First-principles data

1. ordered Ta1.5Nb1.5Sn [R32], lattice parameters set to Ta3Nb3Ge2 values: DFT (PBEsol) density of states within about 0.2 eV of the Fermi level 1.238 states/eV per atom
2. VPtS4 [P2/m], at 0.5 GPa: DFT (PBE) density of states within about 0.2 eV of the Fermi level 0.418 states/eV per atom, spin polarisation near the Fermi level 75.30 %, largest spin moment on one atom 1.116 μB
3. HfPbAu2O4 [P-3m1]: DFT (PBE) (remark: doubtful) density of states within about 0.2 eV of the Fermi level 0.175 states/eV per atom
4. ordered Ta0.5Nb0.5N [P-6m2], +1.5% equibiaxial strain in (0001): rev-vdW-DF2 density of states within about 0.2 eV of the Fermi level 0.200 states/eV per atom, mean Fermi velocity 4.766 10⁵ m/s
5. GaInBN3 [I4mm]: DFT (PBE) density of states within about 0.2 eV of the Fermi level 0.135 states/eV per atom
6. Fe3Co3Pb2C2 [P-4m2]: r2SCAN meta-GGA density of states within about 0.2 eV of the Fermi level 0.586 states/eV per atom, spin polarisation near the Fermi level -35.16 %, largest spin moment on one atom 2.188 μB
7. TiNbC [P3m1]: PBE+SOC density of states within about 0.2 eV of the Fermi level 1.017 states/eV per atom, mean Fermi velocity 2.498 10⁵ m/s
8. Al6Ni2Co [P-3m1]: TPSS density of states within about 0.2 eV of the Fermi level 0.556 states/eV per atom